1. PtBi<sub>2</sub> [P31m]: WC density of states within about 0.2 eV of the Fermi level 0.387 states/eV per atom
2. Cu<sub>2</sub>VN<sub>2</sub>Br [P-6m2]: DFT (PBEsol) density of states within about 0.2 eV of the Fermi level 0.713 states/eV per atom, spin polarisation near the Fermi level -6.33 %, largest spin moment on one atom 0.435 μB
3. CaCu5-type LaNi<sub>5</sub>: TPSS density of states within about 0.2 eV of the Fermi level 0.905 states/eV per atom, spin polarisation near the Fermi level -41.91 %, largest spin moment on one atom 0.360 μB
4. RhSe2 [P-3m1]: PBE+D3(BJ) density of states within about 0.2 eV of the Fermi level 0.604 states/eV per atom, mean Fermi velocity 5.297 10⁵ m/s, energy relative to the pyrite structure 56.73 meV/atom
5. NaLiMn2S4 [Pmm2], -0.5% biaxial strain in the (001) plane: vdW-DF2 (remark: not the ground state) density of states within about 0.2 eV of the Fermi level 0.430 states/eV per atom, spin polarisation near the Fermi level 67.55 %, largest spin moment on one atom 3.845 μB
6. PdTeSe [P3m1], +2% biaxial strain in the (11-20) plane: DFT (r2SCAN) density of states within about 0.2 eV of the Fermi level 0.463 states/eV per atom
7. Ge2Ga2Te5 [P-3m1]: DFT (LDA) density of states within about 0.2 eV of the Fermi level 0.353 states/eV per atom
8. HfZr<sub>2</sub>Al [Fm-3m]: rSCAN density of states within about 0.2 eV of the Fermi level 1.374 states/eV per atom, mean Fermi velocity 2.541 10⁵ m/s